Calculated properties

## WO3 in R-3c
MS-B86bl results
remark: doubtful: it includes the strain energy of another functional's geometry
formation energy: -1.9 eV per atom
experimental value: WO3 (P21/c): formation enthalpy -201.45 kcal/mol (298 K, yellow form)

## La$_6$Co$_2$Pd in P-31m
SOGGA results
formation energy: -0.1 eV per atom